DFT (r2SCAN) run on ordered AlP0.5Sb0.5 (space group R3m) finished: formation energy = -0.42 eV per atom
SevenNet-0 (machine-learned potential) run on Ti2PbSrO6 (space group Pmm2) finished: formation energy = -2.77 eV per atom
SCAN run on RbGeI3 (space group P21/m) (remark: doubtful: it includes the strain energy of another functional's geometry) finished: formation energy = -1.00 eV per atom
MS2 run on LaSr (space group P-6m2) (remark: doubtful: it includes the strain energy of another functional's geometry) finished: formation energy = 0.19 eV per atom
DFT-PBE run on Y3Os4Fe4C6 (space group Fmmm) finished: formation energy = 0.03 eV per atom
PET-OMat-S (machine-learned potential) run on Zn2Pb3MgTe6 (space group P3m1) finished: formation energy = -0.41 eV per atom
SCAN run on Au2Zr (space group I4/mmm) (remark: doubtful: it includes the strain energy of another functional's geometry) finished: formation energy = -0.82 eV per atom
DFT-PBEsol run on WTiSi2 (space group Pm) finished: formation energy = -0.46 eV per atom
MACE-MPA-0 (machine-learned potential) run on Al3Rh (space group Pm-3m) finished: formation energy = -0.51 eV per atom
DFT-PBEsol run on MnLi4F7 (space group F-43m) finished: formation energy = -2.68 eV per atom
PET-OMat-S (machine-learned potential) run on CuCoSi2 (space group Pmn21) (remark: doubtful: it relaxed to a cell whose proportions differ from the given one's by over 8%) finished: formation energy = -0.19 eV per atom
SevenNet-0 (machine-learned potential) run on ZrTiCN (space group R3m) finished: formation energy = -1.31 eV per atom
SevenNet-l3i5 (machine-learned potential) run on ordered LiTa0.5Nb0.5O3 (space group Fm-3m) finished: formation energy = -2.44 eV per atom
DFT (r2SCAN) run on TaSiC2 (space group P63mc) (remark: doubtful: it includes the strain energy of another functional's geometry) finished: formation energy = -0.01 eV per atom
DFT-PBE run on CsCl-type thallous chloride finished: formation energy = -0.99 eV per atom; vs expt.: formation enthalpy = -204.1 kJ/mol (298 K)
SCAN run on YLu (space group P-6m2) (remark: doubtful: it includes the strain energy of another functional's geometry) finished: formation energy = 0.03 eV per atom